With r2SCAN, we obtain for a (001) slab of Ca2SnO4 in Pmc2_1 (remark: may be polar) a surface energy per unit area of 1.4 J/m².

With r2SCAN, we obtain for NbCd4 in I4/mmm a rigidity modulus of 15 GPa and a Young's modulus of 41 GPa.